Task: estimate the r2SCAN result for Sr2Si (P63/mmc).
Answer: states at the Fermi level 0.043 per eV per atom

Task: estimate the r2SCAN result for Mg2Pt5CuB2 (P4/mbm, #127).
Answer: states at the Fermi level 0.17 per eV per atom

Q: What does r2SCAN give for HfZr2Pd5 (Pbam, #55)?
A: The states at the Fermi level is 0.62 per eV per atom.

Task: estimate the r2SCAN result for SrMgPt2Al (I-4m2, #119).
Answer: states at the Fermi level 0.39 per eV per atom

Task: estimate the r2SCAN result for Rh3PdAl4 (P4/mmm, #123).
Answer: states at the Fermi level 0.31 per eV per atom

Task: estimate the r2SCAN+rVV10 result for BaSrCuTe3 (Cmcm).
Answer: states at the Fermi level 0.52 per eV per atom

Task: estimate the r2SCAN result for HfNiSi3 (Cmmm, #65).
Answer: states at the Fermi level 0.18 per eV per atom

Task: estimate the r2SCAN+rVV10 result for Na2PdCl5 (Cmcm, #63).
Answer: states at the Fermi level 0.076 per eV per atom

Q: What does r2SCAN give for MgAg5Zn4 (P4/mmm, #123)?
A: The states at the Fermi level is 0.23 per eV per atom.

Q: What does r2SCAN give for Ca2AuGa4Al3 (P-4m2)?
A: The states at the Fermi level is 0.22 per eV per atom.

Task: estimate the r2SCAN result for Ba2PdGaAl6 (R-3m, #166).
Answer: states at the Fermi level 0.27 per eV per atom

Task: estimate the r2SCAN result for BaSrAu3 (Cmcm, #63).
Answer: states at the Fermi level 0.41 per eV per atom

Task: estimate the r2SCAN+rVV10 result for Ba2MnS4 (I4/mmm, #139).
Answer: states at the Fermi level 0.63 per eV per atom

Task: estimate the r2SCAN result for Pu2Rh3Ga (R-3m, #166).
Answer: states at the Fermi level 0.75 per eV per atom

Q: What does r2SCAN give for LaRhCN (P4/nmm, #129)?
A: The states at the Fermi level is 0.30 per eV per atom.

Task: estimate the r2SCAN result for Ni5PdTe8 (F-43m, #216).
Answer: states at the Fermi level 0.53 per eV per atom

Q: What does r2SCAN give for LaYRhGa (Amm2, #38)?
A: The states at the Fermi level is 0.77 per eV per atom.

Task: estimate the r2SCAN result for Mg12Ga6Al (R-3).
Answer: states at the Fermi level 0.36 per eV per atom

Q: What does r2SCAN give for V3Rh4Pd (Pmma, #51)?
A: The states at the Fermi level is 0.63 per eV per atom.

Task: estimate the r2SCAN result for Ca3Y2TaN6 (C2/m, #12).
Answer: states at the Fermi level 0.56 per eV per atom

Task: estimate the r2SCAN result for Cu3Zn2Ga8 (P2/m, #10).
Answer: states at the Fermi level 0.28 per eV per atom

Task: estimate the r2SCAN result for Mg8Ag2Sn (C2/m, #12).
Answer: states at the Fermi level 0.33 per eV per atom

Task: estimate the r2SCAN result for Ni2CuAl3 (P4/mmm, #123).
Answer: states at the Fermi level 0.30 per eV per atom

Task: estimate the r2SCAN+rVV10 result for Cu2SnTe3 (Imm2, #44).
Answer: states at the Fermi level 0.067 per eV per atom

Q: What does r2SCAN give for CaCu2Ge (P63/mmc, #194)?
A: The states at the Fermi level is 0.31 per eV per atom.

Q: What does r2SCAN give for Y5Rh2Pt2 (Cmce, #64)?
A: The states at the Fermi level is 0.51 per eV per atom.

Q: What does r2SCAN give for Zr5BSb3 (P63/mcm, #193)?
A: The states at the Fermi level is 0.31 per eV per atom.

Q: What does r2SCAN give for Ba5Sr5In2 (C2/m, #12)?
A: The states at the Fermi level is 0.90 per eV per atom.

Q: What does r2SCAN give for Y3Au7Ga4 (C2/m)?
A: The states at the Fermi level is 0.42 per eV per atom.

Q: What does r2SCAN give for SrPd2Pt (R-3m, #166)?
A: The states at the Fermi level is 0.76 per eV per atom.

Q: What does r2SCAN give for YSc2Ga4 (Immm, #71)?
A: The states at the Fermi level is 0.61 per eV per atom.

Task: estimate the r2SCAN result for GdAuPb (F-43m).
Answer: states at the Fermi level 0.022 per eV per atom